First-principles data

Calculations on an O atom (bonded to 2 In and 1 Zn; 3.86 Å from the defect) at an O vacancy holding two H (charge 0; as two H on metals; the missing O was bonded to 4 In; nearest metals In at 2.1 Å, In at 2.3 Å, In at 2.3 Å, In at 2.5 Å and Zn at 3.5 Å) in low-density amorphous InGaZnO<sub>4</sub> (5.53 g/cm³) with r2SCAN (remark: such values missed their lab check; a learned potential made the glass; the structure isn't a minimum in HSE06) yield a nuclear quadrupole coupling constant C_Q of ¹⁷O of 5.19 MHz and an asymmetry parameter of the nuclear quadrupole interaction of 0.44.
With r2SCAN, we obtain for an O atom (bonded to 1 In, 1 Ga and 2 Zn at 1.93 to 2.13 Å) in amorphous oxide with a metal composition of In:Ga:Zn = 2:1:2 (pristine, quenched model 2) (remark: such values missed their lab check; a learned potential made the glass) a nuclear quadrupole coupling constant C_Q of ¹⁷O of 0.95 MHz and an asymmetry parameter of the nuclear quadrupole interaction of 0.66.